Computed values

oxygen interstitial near the heterointerface of an amorphous HfO₂ film on amorphous In₃GaZn₂O₈, 0.9 Å into the amorphous HfO2 from interface 1, bonded to 2 Hf + 1 O at charge +1, bonded to 1 Hf + 1 In + 1 Zn at charge -2 by HISS (remark: one site in one model; a metastable level in HSE06; the same calculation in HSE06 missed its lab check) => trap energy E_T − E_V for the 0/-1 transition, with respect to the a-In₃GaZn₂O₈ valence band 2.57 eV, trap energy E_T − E_V for the -1/-2 transition, with respect to the a-In₃GaZn₂O₈ valence band 1.65 eV